Calculated properties

Q: What does scalar-relativistic MP2 give for a neutral Si atom interacting with a neutral Ir atom in vacuum (lowest state found, E(AB) − E(A) − E(B)) (remark: not checked against measurements)?
A: The E_int at R = 0.5 Å is 1536.6 eV, the E_int at R = 0.6 Å is 846.6 eV, the E_int at R = 0.7 Å is 499.8 eV and the E_int at R = 0.8 Å is 306.4 eV.

Task: estimate the r²SCAN ΔSCF result for the Mg_Si–H_i complex in α-quartz silicon dioxide in P3_221 (charge -1, atom: O with 1 Si at 1.56 Å and 1 Mg at 1.84 Å, 1.8 Å from the defect) (remark: such values missed their lab check).
Answer: O 1s BE shift vs. pristine crystal -3.26 eV, O 1s BE shift due to initial-state effects, relative to the perfect lattice -3.02 eV and final-state term of the O 1s CLS (referenced to the defect-free bulk) -0.24 eV

Task: estimate the harmonic transition-state theory on rev-vdW-DF2 result for the reaction Rh(CH2CHCH2)(CO)2* + O* → Rh(CO)2* + CH2CHCH2O* on Rh(111) (remark: this method missed its lab check on barriers; the saddle is only one stage's, and another may be higher; DFT didn't follow the whole path).
Answer: log10(kf/s⁻¹) at 200 °C, per site at unit coverages -4.1, log10(kf/s⁻¹) at 300 °C, per site at unit coverages -1.1, log10(kf/s⁻¹) at 400 °C, per site at unit coverages 1.1 and log10 of the backward rate constant in site⁻¹ s⁻¹ at 300 °C and unit coverages 4.6

Q: What does rev-vdW-DF2 with spin-orbit coupling give for a single MoS2 layer (BcB) between a lower WS2 layer (AbA) and an upper WS2 layer (CbC) (sites labeled bottom to top, uppercase for anions and lowercase for cations, strained to the same lattice parameter) (remark: not checked against measurements)?
A: The valence band edge Ev at the zone centre relative to the vacuum above the top surface is -5.522 eV, the wavefunction weight on layer 1 from the bottom at the valence band edge Ev is 21 %, the wavefunction weight on layer 2 from the bottom at the valence band edge Ev is 53 %, the wavefunction weight on layer 3 from the bottom at the valence band edge Ev is 26 %, the vacuum-aligned CBM at fractional position 0.53 along Γ→K (top-side vacuum reference) is -4.429 eV and the layer 1 contribution to the CBM (layers counted from the bottom) is 30 %.

Q: What does r2SCAN give for a He_i center in 3C-silicon carbide in F-43m (lowest-energy structure on the migration pathway) (remark: not checked against measurements)?
A: The relaxation volume in charge state 0 is 3.9 Å³.

Q: What does B2GP-PLYP-D3(BJ)//ωB97X-D3(BJ) give for ion-pair production in the gas phase (e + YCl3(CO) → CO⁺ + YCl3⁻ + e) (remark: not checked against measurements)?
A: The thermochemical threshold at 0 K is 13.17 eV.

Q: What does LDA give for AlN (wurtzite), Mg content 8.33% and Zr content 8.33% of cation sites ((0001) film, εxx = εyy = -2%, single SQS cell (Al40Mg4Zr4N48)) (remark: the same calculation in r2SCAN+rVV10 missed its lab check)?
A: The electromechanical coupling factor kt² is 7.3 %.

Q: What does RPBE//rev-vdW-DF2 give for the dissociation of adsorbed CH3C(O)CC(CH3)O into adsorbed CH3CCC(CH3)O and O on the Al/Rh-terminated RhAl(110) surface (remark: not checked against measurements)?
A: The reaction energy for separately adsorbed reactants and products is -0.08 eV.

Task: estimate the DD-PBE0 on HSE06 geometries result for Ga on Si's site in beta-Si3N4 in P63/m (charge 0, spin 1/2, about Cs symmetry, nucleus: N with 2 Si at 1.77 Å and 1 Ga at 1.95 Å, with the most spin).
Answer: ¹⁴N isotropic hyperfine coupling constant 26.6 MHz, ¹⁴N dipolar HFCC A_dip (A∥ = A_iso + 2A_dip) 35.2 MHz, ¹⁴N quadrupole coupling constant e²qQ/h 3.80 MHz and Voronoi atomic spin population ρ 0.709 electrons

Task: estimate the rev-vdW-DF2 result for the band of the N-H stretch of hydrogen-bonded NH3 bonded to Ga (the 2nd highest in wavenumber of 3 such; 3 modes per cell) on (3 NH2 + NH3)/GaN(0001) with one adsorbate atop every surface Ga (slab model with a cell area of 1.0 nm²) (remark: the slab has an unscreened polarization field).
Answer: average length of the stretching bonds 1.046 Å

Q: What does PBEsol ΔSCF on r²SCAN+rVV10 geometries give for a Si atom (bonded to 3 H and N, and to Ru of the surface) of intact adsorbed SiH3(NiPr2) on 0.25 ML O(hcp)/Ru(0001)-(2×2) (adsorbed at a surface density of 0.99 × 10¹⁴ per cm²) (remark: its lab check passed, but had no case like this; at best metastable, as a reacted form is lower)?
A: The Si 2p3/2 core-level binding energy relative to EF (calibrated against one experimental peak) is 100.47 eV.

Task: estimate the rev-vdW-DF2 result for the reaction Co(CH2CHCH2)(CO)3* → Co(CH2CHCH2)(CO)2* + CO* on Co/Si-terminated CoSi(100) precovered with 3.8 CO per nm² (periodic surface cell of 1.56 square nanometres) (remark: this method missed its lab check on clean surfaces' barriers; the barrier may be too high, as the path starts above the reactants' lowest state; an earlier saddle may be higher; the clean surface's value is doubtful; the clean surface's cell may differ in width).
Answer: ΔEa,app (covered − clean), with gas-phase reference states 0.02 eV

Q: What does transition-state theory on optB88-vdW//r²SCAN+rVV10 give for acetic acid adsorbed on amorphous Al2O3 with 7.2 OH per nm² (1.11 nm² cell, gas at 10 Pa) (remark: not checked against measurements; includes a surface proton's move; one patch of a glass that a learned potential made; the slab has a lower form)?
A: The log10 of the equilibrium site occupancy (fraction of sites) by the intact molecule at 250 °C, neglecting reactions is -0.9.

Task: estimate the PBE0-D3(BJ)//ωB97X-D3(BJ) result for the removal of H2O from gaseous AlH3(OH2) to leave AlH3 (remark: not checked against measurements).
Answer: bond strength (BDE, 0 K) 0.76 eV

Task: estimate the rev-vdW-DF2 result for an ordered monolayer of the thiol C18H38S (R-SH → RS* + H*, R = octadecyl, H* on a surface anion) on bare monoclinic HfO2(-111) (2.29 molecules per nm², 1 per cell) (remark: not checked against measurements).
Answer: grafting energy per molecule from the vapour onto the ungrafted surface (favourable when negative) -3.00 eV and monolayer formation energy per unit area from the uncoated surface and the gas (negative if favourable) -6.9 eV/nm²

Task: estimate the ωB97M-V/SMD//B3LYP-D4 result for the aqueous-phase peracetic acid oxidation of the Si-Ge bond in a SiH2(GeH3)-GeH3 cluster representing SiGe (oxidation by a one-step mechanism, 1 mol dm⁻³ etchant, 3 explicit water molecules added) (remark: this method missed its lab check; the change with temperature is unreliable; ωB97M-V's barriers for Ge and SiGe are far above those from measured etch rates).
Answer: largest free energy barrier at 80 °C measured from the reactants or any preceding minimum 128.6 kJ mol⁻¹ and log10 of the pseudo-first-order Eyring rate constant per bond in s⁻¹ at 80 °C and 1 mol/L etchant -6.1